First-principles data

Task: estimate the r2SCAN result for Mo on Si's site in ZrSiO4 (I41/amd) (remark: the spin is unsure).
Answer: Mo local moment for q = +1 (PAW sphere) 0.73 μB, Mo local moment for q = 0 (PAW sphere) 1.49 μB, Mo local moment for q = -1 (PAW sphere) 2.25 μB and Mo local moment for q = -3 (PAW sphere) 1.03 μB